Simulation summary

VASP (PBE, rigid bands) predicts that the CN/Ge6/H stack (1.7% compressive strain, 2.5E13 electrons/cm²) has a Stark contribution to the band-gap shift of -34 meV and a t_CET of 1.86 nm.